tetragonal lead(II) titanate, K at the Ti position by r²SCAN -> nearest-neighbour K–O distance, charge state -1 2.38 Å, off-center displacement of K (charge state -1) 0.33 Å, nearest-neighbour K–O distance, charge state -3 2.32 Å, off-center displacement of K (charge state -3) 0.27 Å
ZrSiO4 (I41/amd), K on Si's site by DD-RSH-CAM -> nearest-neighbour K–O distance, charge state 0 2.30 Å, off-center displacement of K (charge state 0) 1.08 Å, nearest-neighbour K–O distance, charge state -1 2.28 Å, off-center displacement of K (charge state -1) 0.90 Å, nearest-neighbour K–O distance, charge state -3 2.18 Å, off-center displacement of K (charge state -3) 1.00 Å
ferroelectric LiNbO3 (R3c), K on Li's site by DD-RSH-CAM (remark: this charge state isn't settled) -> nearest-neighbour K–O distance, charge state -1 2.33 Å, off-center displacement of K (charge state -1) 0.51 Å